DFT results

[GGA-PBEsol] Mn3V6Ti2Zr [Immm]: longitudinal speed of sound in a polycrystal = 6.109 km/s, transverse speed of sound in a polycrystal = 2.728 km/s, elastic Debye temperature = 386.5 K
[GGA-PBEsol] In6As5P [P31m]: longitudinal speed of sound in a polycrystal = 4.100 km/s, transverse speed of sound in a polycrystal = 2.188 km/s, elastic Debye temperature = 240.3 K
[HSE06 hybrid DFT] Al2Rh3IrW2 [I4mm]: longitudinal speed of sound in a polycrystal = 6.042 km/s, transverse speed of sound in a polycrystal = 3.481 km/s, elastic Debye temperature = 479.9 K
[MACE-MPA-0 (machine-learned potential)] rock-salt plutonium selenide: longitudinal speed of sound in a polycrystal = 3.307 km/s, transverse speed of sound in a polycrystal = 1.921 km/s, elastic Debye temperature = 216.0 K
[GGA-PBEsol] ordered Hg0.5Mg0.25Zn0.25Se [I-4]: longitudinal speed of sound in a polycrystal = 3.471 km/s, transverse speed of sound in a polycrystal = 1.648 km/s, elastic Debye temperature = 185.3 K
[GGA-PBEsol] Ga2AlIn3As3Sb3 [P31m]: longitudinal speed of sound in a polycrystal = 4.090 km/s, transverse speed of sound in a polycrystal = 2.243 km/s, elastic Debye temperature = 243.8 K
[GGA-PBEsol] Sn2HfSiO8 [Immm]: longitudinal speed of sound in a polycrystal = 6.877 km/s, transverse speed of sound in a polycrystal = 3.644 km/s, elastic Debye temperature = 542.6 K
[GGA-PBEsol] K2LiRhF6 [Fm-3m]: longitudinal speed of sound in a polycrystal = 4.744 km/s, transverse speed of sound in a polycrystal = 2.570 km/s, elastic Debye temperature = 364.1 K
[GGA-PBEsol] Co4Mo [C2/m]: longitudinal speed of sound in a polycrystal = 6.423 km/s, transverse speed of sound in a polycrystal = 3.480 km/s, elastic Debye temperature = 518.6 K
[PET-OMAD-S (machine-learned potential)] BiZr [P2_13]: longitudinal speed of sound in a polycrystal = 3.754 km/s, transverse speed of sound in a polycrystal = 1.996 km/s, elastic Debye temperature = 230.9 K
[GGA-PBEsol] Rh2Co3Ni [C2/m]: longitudinal speed of sound in a polycrystal = 6.167 km/s, transverse speed of sound in a polycrystal = 3.393 km/s, elastic Debye temperature = 496.8 K
[GGA-PBEsol] Au2V3Nb [Amm2]: longitudinal speed of sound in a polycrystal = 4.880 km/s, transverse speed of sound in a polycrystal = 2.281 km/s, elastic Debye temperature = 309.7 K